formula, space group, system, measured, theory, remark, result
Ba2SrCaCd, "P4/mmm, tetragonal", -, -, r2SCAN, -, "density of states within about 0.2 eV of the Fermi level 1.493 states/eV per atom; Drude plasma energy (mean over directions) 2.166 eV; Drude plasma energy (in the basal plane) 2.118 eV; Drude plasma energy (along c) 2.259 eV; resistivity times mean free path, ρλ (mean over directions) 30.23 10⁻¹⁶ Ω m²; resistivity times mean free path, ρλ (in the basal plane) 33.44 10⁻¹⁶ Ω m²"
La2MnCoSi6, "Amm2, orthorhombic", -, -, r2SCAN, -, density 5.445 g/cm³; mean distance to the nearest neighbour 2.432 Å; lattice constant a 5.928 Å; lattice constant b 5.911 Å; lattice constant c 9.751 Å; mean distance from Mn to its 5 nearest neighbours 2.297 Å
NbW3, "Immm, orthorhombic", -, -, HISS, -, calculated band gap 0.00 eV
Ni2AuSn2, "P3m1, trigonal", at 9 GPa, -, MACE-MPA-0 (machine-learned potential), without LO-TO splitting, top optical phonon 252 cm⁻¹
LuWO4, "P2/c, monoclinic", +0.8% equibiaxial strain in (010), -, LDA, -, calculated band gap 0.00 eV
Y2RuMg, P4/mmm, -, -, MACE-MPA-0 (machine-learned potential), -, elastic constant C44 33.93 GPa; Poisson's ratio (Hill average) 0.237; longitudinal speed of sound in a polycrystal 3.811 km/s; transverse speed of sound in a polycrystal 2.237 km/s; elastic Debye temperature 255.6 K
lanthanum(III) iodide, "Cmcm, orthorhombic", -, -, vdW-DF3-opt2, -, volume 38.6 Å³ per atom
BeZn5Te6, "P3m1, trigonal", -, -, HSE06, -, calculated smallest direct gap 2.441 eV
Fe3Ga, "Immm, orthorhombic", under uniaxial strain of -1% in the [010] direction, -, HSE06, -, net moment 2.18 μB per atom
Hf3TeSe2H3I3, "Cm, monoclinic", -, -, r²SCAN+D3(BJ), -, hole mass (harmonic mean over directions) 0.727 m_e; highest zone-centre vibration of the computed cell 1070 cm⁻¹; energy of mixing from HfTeHI and HfSeHI in the R3m structure 1.950 meV/atom
Pb4Si3C, P3m1, -, -, r2SCAN, -, energy of formation 0.73 eV per atom
CaScCu2Pb2, "P-3m1, trigonal", +1.5% equibiaxial strain in (0001), -, PBEsol, -, "density of states within about 0.2 eV of the Fermi level 0.471 states/eV per atom; mean in-plane stress, positive in tension 1.829 GPa"
Ba2CaSiO5, P-42m, -, -, r²SCAN+D4, -, volume 16.6 Å³ per atom
LiCu2PSe4, "I-42m, tetragonal", -, -, HSE06, -, calculated band gap 2.06 eV
HgZn3SeTe3, R3m, at 3 GPa, -, r2SCAN, -, change in volume -5.273 %
BeMgCd2Se4, P-42m, -, -, r2SCAN, -, hole mass (harmonic mean over directions) 0.415 m_e; highest zone-centre vibration of the computed cell 421.1 cm⁻¹
Fr2AsCl5, "I4mm, tetragonal", -, -, vdW-DF-cx, -, volume 34.9 Å³ per atom
RuGe2, "C2/m, monoclinic", -, -, LDA, -, density of states within about 0.2 eV of the Fermi level 0.240 states/eV per atom
zinc telluride, -, "uniaxial [001] strain of +2.4%, laterally clamped", "unstrained ZnTe (zinc blende, F-43m): band gap = 2.25 eV", DD-RSH-CAM, -, calculated smallest direct gap 2.240 eV
CsCa2InCl6, "R3, rhombohedral", -, -, PBEsol, -, mean electron mass 0.63 electron masses
PdNiIn2, "Fm-3m, cubic", -, -, HSE12s, -, calculated band gap 0.00 eV
Ga2AlP2As, "P3m1, trigonal", +2.4% equibiaxial strain in (0001), -, HSE06, -, calculated smallest direct gap 1.907 eV
NbV2C2, R-3m, -, -, LDA, -, volume 10.6 Å³ per atom
Na2LiAg3C6, R32, +1.5% uniaxial strain along [11-20], -, r2SCAN, -, static permittivity 5.0